Computed values

With PET-OMAD-S (machine-learned potential), we obtain for NaMg2InSeS3 in Cm a bulk modulus K of 44 GPa.

With LC-ωPBE, we obtain for 4H-SiC in P6_3mc (started as P63mc) a calculated smallest direct gap of 9.498 eV. As measured, SiC (3C, F-43m) has a smallest direct gap of 6.0 eV (298 K).

Calculations on Hf2WB2 in P4/mbm with DFT-PBEsol yield a ΔE_f of -0.61 eV atom⁻¹.

With DFT-r2SCAN, we obtain for CaZn3Ga in I4mm a ΔE_f of -0.33 eV atom⁻¹.